First-principles data

At the HSEsol level, Na4CrSO8 (#38) (remark: doubtful: it includes the strain energy of another functional's geometry) shows an energy of mixing from Na2CrO4 and Na2SO4 in the Cmcm structure of 3.388 meV/atom.